We ran r²SCAN on a Ge vacancy near the interface of SiO2 on Si0.5Ge0.5(001) strained to Si (6.2 Å into the Si0.5Ge0.5 from interface 2, at a site bonded to 2 Ge + 2 Si) (remark: one site in one model; not converged with the cell's size; the same calculation in HSE06 missed its lab check) and found that its ε(-1/-2) − E$_{VBM}$, Si$_{0.5}$Ge$_{0.5}$ is 0.29 eV.